r2SCAN+rVV10 gives a surface Ru atom (bonded to 4 H and 9 Ru; 0.1 Å above the adsorbate-free surface's top heavy atom) beside adsorbed atomic N on H_fcc/Ru(0001) at θ_H = 1 (adsorbed at a surface density of 0.99 × 10¹⁴ per cm²) (remark: at best metastable, as a reacted form is lower; a bond of the surface opens) a smallest bonded Ru–H distance of 1.59 Å, a d_max(Ru–H) of 1.81 Å, a minimum bond distance r_min(Ru–Ru) of 2.70 Å and a Ru-Ru bond length (max) of 2.75 Å.